Simulation summary

Within HSE06, a Ga dangling bond (backed by three N) near the interface of Si3N4 on the polar faces of Al0.25Ga0.75N (0.6 Å into the Al0.25Ga0.75N from interface 1, the metal face, (0001), of Al0.25Ga0.75N against Si3N4, total charge 0, reaction: Ga-H + HF → Ga-F + H2) (remark: one path at one site in one model; the bonds that change differ from those named; the start was held apart, and is no minimum; not checked against measurements) is found to have a ΔEIS relative to a lone neutral passivated DB and HF gas of 2.09 eV.

Within r2SCAN+rVV10, a Si dangling bond (backed by three Si, a model of the Pb1 centre) near the interface of SiO2/Si(001) interface (0.6 Å into the Si from interface 2, total charge 0, reaction: Si-H + HF → Si-F + H2) (remark: one path at one site in one model; not checked against measurements) is found to have a ΔEIS relative to a lone neutral passivated DB and HF gas of -0.30 eV, a transition state (TS) energy with the non-interacting neutral passivated defect and HF gas molecule as the reference of 1.23 eV and a reaction energy at infinite separation of reactants and products of -0.98 eV.

Within HISS, unsaturated Si bond on an Si atom bonded to one Ge, one O and one Si near the interface of HfO2/SiO2 on Si0.75Ge0.25(001) with the in-plane lattice constant of Si (0.6 Å into the Si0.75Ge0.25 from interface 1, the upper (001) face of Si0.75Ge0.25 against SiO2, total charge 0, reaction: Si-H + HF → Si-F + H2) (remark: one path at one site in one model; not checked against measurements) is found to have a ΔEIS relative to a lone neutral passivated DB and HF gas of 0.64 eV, an energy of the final state with respect to the neutral passivated site alone and a free HF molecule of -0.95 eV and a reaction energy at infinite separation of reactants and products of -1.07 eV.

Within RPBE, a Si dangling bond (backed by two Si and one Ge, a model of the Pb1 centre) near the interface of SiO2 on Si0.75Ge0.25(001) strained to Si (1.0 Å into the Si0.75Ge0.25 from interface 1, total charge 0, reaction: Si-H + HF → Si-F + H2) (remark: one path at one site in one model; the reactants have a lower arrangement; not checked against measurements) is found to have a ΔEIS relative to a lone neutral passivated DB and HF gas of 0.42 eV.